With DD-PBE0 on HSE06 geometries, we obtain for the C(O)-Nb(Hf) complex in monoclinic HfO2 (charge -2, spin 1/2, on the O site with 4 Hf at a mean 2.20 Å, about C1 symmetry, nucleus: Hf with 6 O at 2.08 to 2.29 Å and 1 C at 2.17 Å, 3.88 Å from the atom with the most spin) (remark: hardly checked against measurements for such a metal; the isotropic part lacks core polarization) a ¹⁷⁷Hf isotropic hyperfine parameter a_iso of 9.95 MHz and a dipolar ¹⁷⁷Hf hyperfine coupling constant T (A∥ = a_iso + 2T) of 0.68 MHz.